Simulation summary

| crystal | symmetry | system | theory | remark | result |
|---|---|---|---|---|---|
| NbRuCo4 | F-43m | - | r²SCAN | - | density of states within about 0.4 eV of the Fermi energy 0.876 states/eV per atom; near-E_F spin polarization -48.13 %; maximum site-projected spin moment 1.909 μB |
| HfNb4WC4 | P-1 | - | r²SCAN | - | density of states within about 0.4 eV of the Fermi energy 0.398 states/eV per atom |
| Pd2AuBi | Fm-3m | - | vdW-DF3-opt1 | - | density of states within about 0.4 eV of the Fermi energy 0.376 states/eV per atom |
| Ta5Ga2C3 | R-3m | Cl-for-C substitution (Cl(C)) (site 2 of 2), 16.7% Cl doping | GGA-PBEsol | - | density of states within about 0.4 eV of the Fermi energy 0.366 states/eV per atom |
| Ta5W2CN6 | P3m1 | Nb substituting for Ta (site 3 of 5), 6.67% Nb | BEEF-vdW | - | density of states within about 0.4 eV of the Fermi energy 0.311 states/eV per atom |
| Pt2Pd12CdAg | I4/mmm | - | r²SCAN-L | - | density of states within about 0.4 eV of the Fermi energy 1.401 states/eV per atom |
| Ca2ZnGa3Al4 | P-4m2 | - | r²SCAN | - | density of states within about 0.4 eV of the Fermi energy 0.226 states/eV per atom |
| Y3PdIn2Al3 | P31m | neutral Pd-on-Y antisite, 27-atom cell | r²SCAN | - | density of states within about 0.4 eV of the Fermi energy 0.393 states/eV per atom |
| HfZrPt2 | P4mm | - | r²SCAN+SOC | - | density of states within about 0.4 eV of the Fermi energy 0.780 states/eV per atom |
| MgLaAgSi2 | I-4m2 | - | MVS | - | density of states within about 0.4 eV of the Fermi energy 0.350 states/eV per atom |
| Ti4Al3 | Cmmm | neutral Ti vacancy (15-fold site), 28-atom cell | HSE | - | density of states within about 0.4 eV of the Fermi energy 0.526 states/eV per atom |
| TaVAl6 | P4/mmm | - | LDA | - | density of states within about 0.4 eV of the Fermi energy 0.240 states/eV per atom |
| MgMoFe4 | F-43m | - | r²SCAN | doubtful | density of states within about 0.4 eV of the Fermi energy 0.652 states/eV per atom; near-E_F spin polarization 21.13 %; maximum site-projected spin moment 2.495 μB |
| Sr8PtBi5 | I-4 | neutral Pt-on-Bi antisite defect (Pt(Bi)) (site 1 of 2), 28-atom supercell | HSE | - | density of states within about 0.4 eV of the Fermi energy 0.425 states/eV per atom |
| Pd3Se4 | C2/m | - | rev-vdW-DF2 | - | density of states within about 0.4 eV of the Fermi energy 0.512 states/eV per atom |
| CrAg3Se4 | P-43m | - | LDA | - | density of states within about 0.4 eV of the Fermi energy 0.500 states/eV per atom; near-E_F spin polarization 53.04 %; maximum site-projected spin moment 1.452 μB |